{"compound": "AgTaN2", "space_group": "I-42d", "method": "vdW-DF3-opt1", "mean electron mass [m_e]": 0.42}
{"compound": "GeRu2Ta", "system": "slab model of the (100) surface, with a thickness of about 8 Å, orientation given in the ordered crystal's own axes", "method": "optB88-vdW", "density of states within about 0.2 eV of the Fermi level [states/eV per atom]": 0.865}
{"compound": "(010)-oriented orthorhombic N3WY surface", "space_group": "Ama2", "system": "d_slab = 14.5 Å", "method": "HSE06", "mean distance to the nearest neighbour [Å]": 1.945, "distance between the film's outermost nuclei [Å]": 12.80, "shortest distance between two atoms [Å]": 1.789}
{"compound": "orthorhombic CuGa2PtSr", "space_group": "Cmme", "system": "gallium-site tin (5-fold site), substitution level 1/12", "method": "r2SCAN", "density of states within about 0.4 eV of the Fermi level [states/eV per atom]": 0.449}
{"compound": "(010)-oriented orthorhombic TaTi3W4 surface", "space_group": "Cmm2", "system": "d_slab = 9.0 Å", "method": "r2SCAN", "density of states within about 0.2 eV of the Fermi level [states/eV per atom]": 1.268}
{"compound": "rhombohedral Ni4Ti3", "space_group": "R-3", "method": "HSE06", "density of states within about 0.4 eV of the Fermi level [states/eV per atom]": 0.496}
{"compound": "Ca2CdO3", "system": "slab model of the (001) surface, ~10 Å slab cut parallel to the {110} planes of the cubic parent structure", "method": "HSE06", "calculated smallest direct gap [eV]": 2.611}
{"compound": "trigonal C2Hf2NTa", "space_group": "P3m1", "method": "PBEsol", "energy of formation [eV/atom]": -1.2}
{"compound": "SnPtGe", "space_group": "F-43m", "system": "(110) surface, 11.0 Å film", "method": "PET-MAD-S 1.6 (machine-learned potential)", "surface energy [J/m2]": 0.8}
{"compound": "monoclinic Co3Ti", "space_group": "C2/m", "system": "titanium-site tantalum (site 1 of 2), substitution level 1/9", "method": "r2SCAN", "remark": "doubtful", "density of states within about 0.4 eV of the Fermi level [states/eV per atom]": 0.860, "spin polarisation near the Fermi level [%]": -74.66, "net spin moment of the cell [μB]": 25.91, "largest spin moment on one atom [μB]": 1.469}
{"compound": "tetragonal FeMn4Ni5", "space_group": "P4/mmm", "method": "HSE06", "net moment [μB/atom]": 2.4}
{"compound": "trigonal potassium sulfite", "space_group": "P-3m1", "method": "HSE12", "calculated widest gap near the Fermi level [eV]": 6.809, "calculated gap between filled and empty levels [eV]": 6.809}
{"compound": "tetragonal Al2CaCu2", "space_group": "P4/nmm", "system": "neutral vacancy on the aluminum sublattice (5-fold site), 30-site supercell", "method": "PBEsol", "density of states within about 0.4 eV of the Fermi level [states/eV per atom]": 0.479}
{"compound": "CaMgNiGe2", "space_group": "I-4m2", "system": "neutral Ni vacancy, 25-atom cell", "method": "PBEsol", "density of states within about 0.4 eV of the Fermi level [states/eV per atom]": 0.431}
{"compound": "TiS3", "space_group": "P21/m", "method": "r2SCAN", "calculated widest gap near the Fermi level [eV]": 0.514, "calculated gap between filled and empty levels [eV]": 0.514, "observed": "band gap 1.3 eV"}
{"compound": "monoclinic ordered In0.625Al0.375N", "space_group": "Pm", "system": "nitrogen-site oxygen (site 1 of 6), substitution level 1/16", "method": "SevenNet-0 (machine-learned potential)", "substitution energy [eV]": -2.8}
{"compound": "tetragonal BaP4Pd2", "space_group": "I4/mmm", "system": "phosphorus-site oxygen, substitution level 1/16", "method": "HSE06", "substitution energy [eV]": -0.5}
{"compound": "Sc5Ga2Si", "space_group": "Fmmm", "system": "neutral Sc-on-Ga antisite, 32-atom cell", "method": "MS0", "density of states within about 0.4 eV of the Fermi level [states/eV per atom]": 0.954}
{"compound": "(010)-oriented monoclinic AsNa2Tl surface", "space_group": "P21/m", "system": "d_slab = 4.5 Å", "method": "HSE06", "surface energy [J/m2]": 0.3}
{"compound": "Tm2Ni2Al", "space_group": "Immm", "method": "r2SCAN", "remark": "doubtful", "energy of formation [eV/atom]": -0.5}
{"compound": "(001)-oriented tetragonal Ge2NiPd2Ru surface", "space_group": "P42/nmc", "system": "d_slab = 19.1 Å", "method": "PBEsol", "work function [eV]": 4.8}
{"compound": "Fe4RuSi7", "space_group": "I4/mmm", "system": "middle pair", "method": "r2SCAN", "density of states within about 0.4 eV of the Fermi level [states/eV per atom]": 0.490, "spin polarisation near the Fermi level [%]": -7.85, "net spin moment of the cell [μB]": 3.617, "largest spin moment on one atom [μB]": 0.803, "interaction energy of the pair (negative for attraction) [eV]": 1.173}
{"compound": "La7Bi2SbN2", "space_group": "I4/mmm", "system": "As substituting for Bi, 1 in 4", "method": "optB88-vdW", "remark": "doubtful: it includes the strain energy of another functional's geometry", "substitution energy [eV]": -0.3}
{"compound": "tetragonal ordered Ba0.75Sr0.25Mg", "space_group": "P4/mmm", "system": "neutral vacancy on the barium sublattice (14-fold site), 32-site supercell", "method": "WC", "density of states within about 0.4 eV of the Fermi level [states/eV per atom]": 0.931}
{"compound": "monoclinic AsBi3S7Sn", "space_group": "Cm", "method": "r2SCAN", "remark": "doubtful: it includes the strain energy of another functional's geometry", "energy of mixing from SnBi4S7 and SnAs4S7 in the Cm structure [meV/atom]": 18.66}
{"compound": "tetragonal Al2GaInN4", "space_group": "I-42m", "system": "aluminum-site magnesium, substitution level 1/8", "method": "r2SCAN", "calculated widest gap near the Fermi level [eV]": 2.205, "calculated gap between filled and empty levels [eV]": 0.000}
{"compound": "tetragonal AlCuNi", "space_group": "I4mm", "method": "r2SCAN", "energy of formation [eV/atom]": -0.4}
{"compound": "rhombohedral Mo2Ru5", "space_group": "R-3m", "system": "ruthenium-site gold (site 3 of 3), doped with 20% gold", "method": "PBEsol", "density of states within about 0.4 eV of the Fermi level [states/eV per atom]": 0.941}
{"compound": "(11-20)-oriented rhombohedral N2Zr3 surface", "space_group": "R3m", "system": "d_slab = 9.6 Å", "method": "MVS", "density of states within about 0.2 eV of the Fermi level [states/eV per atom]": 0.569}
{"compound": "A15 Cr3Pt", "system": "platinum-site tin, substitution level 1/8", "method": "vdW-DF2", "density of states within about 0.4 eV of the Fermi level [states/eV per atom]": 1.307}
{"compound": "(110)-oriented tetragonal InMg5Rh4 surface", "space_group": "P4/mmm", "system": "d_slab = 6.6 Å", "method": "r2SCAN", "mean distance to the nearest neighbour [Å]": 2.676, "distance between the film's outermost nuclei [Å]": 4.917, "shortest distance between two atoms [Å]": 2.587}
{"compound": "VSn", "space_group": "I4/mmm", "method": "HSE06", "calculated band gap [eV]": 0.0}